fluorinated monoclinic ZrO2(-111), with 18.0 F per nm², reaction Zr(acnac)* + F* + Hacnac(g) → Zr(acnac)2* + HF(g) (acnac = 4-iminopent-2-en-2-olate) at a top Zr atom (originally bonded to 6 F; already out on the surface, 6.4 Å from its lattice site), in a rebuilt form of the surface, 1.33 nm² cell by ωB97M-V//r2SCAN+rVV10 (remark: not checked against measurements; includes a rearrangement of the surface; the surface has many rebuilt forms, and lower ones may exist; the surface is metastable, as it has a lower form) => reaction energy of the ligand's uptake -0.70 eV
hexagonal hafnium diboride in No. 191, vacancy-assisted Cr migration, Hf-substitutional, in a pair with V_Hf, rich limits at Δμ_i = 0 or zero vacancy formation energy, whichever is reached first, without other compounds by PBEsol on r2SCAN geometries (remark: the same calculation in r2SCAN missed its lab check; may not be converged with the cell's size; diffusion in real samples may be far faster) => activation energy of diffusion with equilibrium vacancies (Hf-rich) 10.53 eV, activation energy of diffusion with equilibrium vacancies (B-rich) 7.30 eV